First-principles data

tetragonal MoFeGa$_{2}$Ge$_{2}$ (P-4m2), +0.8% uniaxial strain along [100]
functional: DFT (LDA)
volume: 15.2 A^3/atom

trigonal Dy$_{2}$CF$_{2}$ (P-3m1)
functional: DFT-PBEsol
volume: 14.6 A^3/atom